PET-OMat-S (machine-learned potential) gives Ba3SnCl2 in Immm a softest optical mode frequency at q = 0 (negative if unstable) of 35.22 1/cm.
r²SCAN predicts that the (001) face of Ca2FeN2 in C2/m, no. 12 (11.2 Å slab) (remark: not the ground state) has an electron affinity χ of 1.35 eV.